Calculated properties

| formula | space group | method | result |
|---|---|---|---|
| NASICON NaZr2(PO4)3 | - | r²SCAN | 4d orbital population per Zr atom (occupied states) 1.7; Zr 4d-band center vs. VBM (occupied states) -3.98 eV; 3p orbital population per P atom (occupied states) 1.0; P 3p-band center vs. VBM (occupied states) -5.09 eV; 2p orbital population per O atom (occupied states) 5.0; O 2p-band center vs. VBM (occupied states) -2.75 eV |
| GdNiGe2 | Cmcm | r²SCAN | 4s orbital population per Ge atom (occupied states) 1.4; centroid of the occupied Ge 4s PDOS (EF = 0) -9.20 eV; 4p orbital population per Ge atom (occupied states) 2.9; centroid of the occupied Ge 4p PDOS (EF = 0) -3.56 eV |
| Y3Pd2Ag2 | Cmmm | r²SCAN | 4d orbital population per Y atom (occupied states) 2.0; centroid of the occupied Y 4d PDOS (EF = 0) -2.18 eV; 4d orbital population per Pd atom (occupied states) 9.3; centroid of the occupied Pd 4d PDOS (EF = 0) -3.41 eV; 4d orbital population per Ag atom (occupied states) 9.7; centroid of the occupied Ag 4d PDOS (EF = 0) -5.10 eV |
| NiGaSi | F-43m | r²SCAN | 3d orbital population per Ni atom (occupied states) 8.9; centroid of the occupied Ni 3d PDOS (EF = 0) -2.72 eV; 4s orbital population per Ga atom (occupied states) 1.1; centroid of the occupied Ga 4s PDOS (EF = 0) -7.21 eV; 4p orbital population per Ga atom (occupied states) 2.2; centroid of the occupied Ga 4p PDOS (EF = 0) -4.55 eV |
| Cs4TlNp3O12 | I4/mmm | r2SCAN+U | 5p orbital population per Cs atom (occupied states) 5.9; Cs 5p-band center vs. VBM (occupied states) -6.39 eV; 6s orbital population per Tl atom (occupied states) 1.8; Tl 6s-band center vs. VBM (occupied states) -2.67 eV; 6p orbital population per Tl atom (occupied states) 0.6; Tl 6p-band center vs. VBM (occupied states) -3.91 eV |
| LaAl12 | I4/mmm | r²SCAN | 5d orbital population per La atom (occupied states) 2.4; centroid of the occupied La 5d PDOS (EF = 0) -2.68 eV; 4f orbital population per La atom (occupied states) 0.2; centroid of the occupied La 4f PDOS (EF = 0) -1.18 eV; 3p orbital population per Al atom (occupied states) 2.0; centroid of the occupied Al 3p PDOS (EF = 0) -4.19 eV |
| TlAlP2O7 | P21/c | r²SCAN | 3p orbital population per P atom (occupied states) 1.1; P 3p-band center vs. VBM (occupied states) -5.55 eV; 2p orbital population per O atom (occupied states) 5.0; O 2p-band center vs. VBM (occupied states) -3.05 eV |
| ScPd6In5 | Cmmm | r²SCAN | 3d orbital population per Sc atom (occupied states) 1.7; centroid of the occupied Sc 3d PDOS (EF = 0) -2.71 eV; 4d orbital population per Pd atom (occupied states) 9.4; centroid of the occupied Pd 4d PDOS (EF = 0) -3.39 eV; 5s orbital population per In atom (occupied states) 1.0; centroid of the occupied In 5s PDOS (EF = 0) -6.67 eV |